Computed values

| Compound | Space group | Case | Functional | Remark | Result |
|---|---|---|---|---|---|
| triclinic Y6Mg3O2N2H2Se6(1-22) | P-1 | - | r²SCAN | on (1−22), next to N and Y | r2SCAN H2(g) dissociative chemisorption barrier 0.25 eV; dissociation barrier of adsorbed H2 (r2SCAN) 0.40 eV; transition-state (TS) energy for H2 splitting at the r2SCAN level 0.25 eV; dissociative chemisorption energy of H2 with fragments on neighbouring sites at the r²SCAN level -0.20 eV |
| cubic Sc3GaO6(111) | Ia-3 | - | r²SCAN | on (111), next to O and Sc | r2SCAN H2(g) dissociative chemisorption barrier 0.48 eV; dissociation barrier of adsorbed H2 (r2SCAN) 0.60 eV; transition-state (TS) energy for H2 splitting at the r2SCAN level 0.48 eV |
| LiNiBi | F-43m | (110) surface | r²SCAN | on (110), with the saddle 0.39 eV below the gas | r2SCAN H2(g) dissociative chemisorption barrier 0 eV |
| trigonal Mg8Hg4Ti8O11(0001) | P-3m1 | - | r²SCAN | on (0001), next to Hg | r2SCAN H2(g) dissociative chemisorption barrier 2.09 eV; transition-state (TS) energy for H2 splitting at the r2SCAN level 2.09 eV; dissociative chemisorption energy of H2 with fragments on neighbouring sites at the r²SCAN level 1.65 eV |
| trigonal Sc2O(01-11) | P-3m1 | - | r²SCAN | on (01−11), with the saddle 0.04 eV below the gas | r2SCAN H2(g) dissociative chemisorption barrier 0 eV |
| monoclinic Hf4Tl2C3(001) | C2/m | - | r²SCAN | on (001), next to Tl | r2SCAN H2(g) dissociative chemisorption barrier 1.16 eV; transition-state (TS) energy for H2 splitting at the r2SCAN level 1.16 eV; dissociative chemisorption energy of H2 with fragments on neighbouring sites at the r²SCAN level 0.49 eV |
| orthorhombic ZrPdAu2(001) | Pmmn | - | r²SCAN | on (001), nearest to Zr | r2SCAN H2(g) dissociative chemisorption barrier 0.09 eV; dissociation barrier of adsorbed H2 (r2SCAN) 0.42 eV; transition-state (TS) energy for H2 splitting at the r2SCAN level 0.09 eV |
| orthorhombic KLiTa4Te3(010) | Cmcm | - | r²SCAN | on the Te side of (010), next to Ta and Te | r2SCAN H2(g) dissociative chemisorption barrier 2.08 eV; transition-state (TS) energy for H2 splitting at the r2SCAN level 2.08 eV; dissociative chemisorption energy of H2 with fragments on neighbouring sites at the r²SCAN level 1.78 eV |
| InAlBi2 | I-42d | (102) surface | r²SCAN | on (102), next to Al and Bi | r2SCAN H2(g) dissociative chemisorption barrier 0.91 eV; dissociative chemisorption energy of H2 with fragments on neighbouring sites at the r²SCAN level 0.25 eV; transition-state (TS) energy for H2 splitting at the r2SCAN level 0.91 eV |
| rhombohedral NpHO(0001) | R-3m | - | r²SCAN | on (0001), next to Np | r2SCAN H2(g) dissociative chemisorption barrier 1.61 eV; dissociative chemisorption energy of H2 with fragments on neighbouring sites at the r²SCAN level 0.89 eV; transition-state (TS) energy for H2 splitting at the r2SCAN level 1.61 eV |
| γ-ZrNiH3(010) | - | - | r²SCAN | on (010), nearest to Ni and Zr | r2SCAN H2(g) dissociative chemisorption barrier 0.59 eV; dissociation barrier of adsorbed H2 (r2SCAN) 0.87 eV; transition-state (TS) energy for H2 splitting at the r2SCAN level 0.59 eV |